Calculated properties

When an isolated neutral Tc–Pb atom pair (most stable electronic state found, E = 0 for the dissociated atoms) is calculated with scalar-relativistic CCSD(T) (remark: not checked against measurements; lacks spin-orbit coupling, which matters here; less sure, as one determinant describes the pair poorly), the interaction energy (1.5 Å apart) is 38.11 eV and the interaction energy (2 Å apart) is 2.636 eV.
We ran PBE0-D3(BJ)//ωB97X-D3(BJ) on the gas-phase dissociative ionization e⁻ + NiH(dmap) → Ni(dmap) + H⁺ + 2 e⁻ (dmap: 1-dimethylamino-2-propoxo) (remark: not checked against measurements) and found that its thermochemical threshold energy at 0 K is 16.44 eV.
When GaI⁺ formation from gas-phase GaBrI (e⁻ + GaBrI → GaI⁺ + Br + 2e⁻) is calculated with CCSD(T)//ωB97X-D3(BJ) (remark: not checked against measurements), the thermochemical threshold energy at 0 K is 10.69 eV.
When the reaction GeH4(g) → GeH3* + H* (dissociative adsorption) at two top atoms that surface each other across a trough (bare Si and bare Si) on Si(110) surface with all other surface sites capped by H (1.25 nm² supercell) is calculated with transition-state theory on rev-vdW-DF2//r2SCAN+rVV10 (remark: r2SCAN+rVV10 missed its lab check on barriers; a barrierless path may exist; the saddle may be that of another motion), the log10 of the rate of crossing the barrier in s⁻¹ (from the gas at 1 Torr, per free site, 400 °C) is 4.2, the log10 of the rate of crossing the barrier in s⁻¹ (from the gas at 1 Torr, per free site, 600 °C) is 3.9, the log10 of the rate of crossing the barrier in s⁻¹ (from the gas at 1 Torr, per free site, 800 °C) is 3.7 and the log10 of the rate of crossing the barrier in s⁻¹ (from the gas at 1 Torr, per free site, 1000 °C) is 3.6.
We ran rev-vdW-DF2 on Ti in place of one Al atom 4.2 Å below the Al/Ni-terminated NiAl(110) surface and found that its height of Ti above the clean surface's top atoms is -4.13 Å, its displacement of Ti from the lattice site is 0.04 Å, its distance from Ti to the nearest Ni is 2.48 Å, its distance from Ti to the nearest Al is 2.89 Å, its Bader charge of Ti is 1.24 e and its largest displacement of a host atom is 0.05 Å.
When the gas-phase dissociative electron attachment e⁻ + Hdmae → NMe2⁻ + CH2CH2OH (parent molecule: 2-dimethylaminoethanol) is calculated with B2GP-PLYP-D3(BJ)//ωB97X-D3(BJ) (remark: not checked against measurements), the thermochemical threshold energy at 0 K is 2.86 eV.
When the reaction RuO3(OH)* + H2 → RuHO2(OH)2* on amorphous HfO2 with 6.7 OH per nm², carrying the product of O-H* + RuO4 → O-RuO3(OH)* (cell footprint 1.19 nm², gas pressure set to 10 Pa) is calculated with transition-state theory on rev-vdW-DF2//r2SCAN+rVV10 (remark: not checked against measurements; its electronic state is in doubt; one patch of a glass that a learned potential made; other bonds change too; the product can fall back, so it assumes a further step that takes 1 s; with estimated vibrations), the log10 of the net rate per site in s⁻¹, ignoring competing reactions (150 °C) is -18.6, the log10 of the net rate per site in s⁻¹, ignoring competing reactions (250 °C) is -14.5, the log10 of the net rate per site in s⁻¹, ignoring competing reactions (350 °C) is -11.7 and the log10 of the net rate per site in s⁻¹, ignoring competing reactions (450 °C) is -10.3.
When gaseous SeCl3 (name: selenium trichloride) is calculated with ωB97M-V//ωB97X-D3(BJ), the Cl 3p share of the orbital emptied by vertical ionization is 52 %, the Se 4p share of the orbital emptied by vertical ionization is 43 % and the root-mean-square radius of the orbital emptied by vertical ionization is 2.0 Å.
We ran rev-vdW-DF2 on scission of SiClN(CH3)2* into SiN(CH3)2* and Cl* on the (100) face of the δ phase of Ni2Si terminated by Ni (axes b < a < c) (remark: not checked against measurements) and found that its reaction energy (each species adsorbed separately) is 0.09 eV.
We ran PBEsol on HSE06 geometries on B on Si's site next to P on Si's site in β-Si3N4 (P63/m) (charge +1, spin 1/2, about C1 symmetry, nucleus: Si with 4 N at 1.72 to 1.77 Å, 3.25 Å from the atom with the most spin) and found that its net spin on the atom (in its Voronoi cell) is 0.001 electrons.
When an inhibitor layer of 1,2,4-triazole (bound by triazole → C2H2N3* + ½ H2) on Cu(111) (clean surface) (1.48 nm² periodic slab, molecular surface concentration 0.7 nm⁻²) is calculated with r2SCAN+rVV10, the mean length of the N-Cu bonds to the surface is 1.95 Å, the mean Bader charge of a molecule's largest adsorbed fragment is -0.57 e and the change in the cell's dipole moment from the uninhibited surface (positive if its positive end points outward) is -0.11 e Å.
We ran HSE06 ΔSCF on r2SCAN+rVV10 geometries on a Hf atom (in Cl3Hf; bonded to 3 Cl, and to 3 O of the surface) of the adsorbed product of the step HfCl4 → HfCl3* + Cl* on clean rutile SnO2(110) (at a coverage of 0.78/nm²) (remark: not checked against measurements; the product may have lower forms; less sure for a transition metal in a compound) and found that its core-level Hf 4f7/2 binding-energy shift (relative to Hf bonded to 4 Cl in gaseous HfCl4) is -0.63 eV.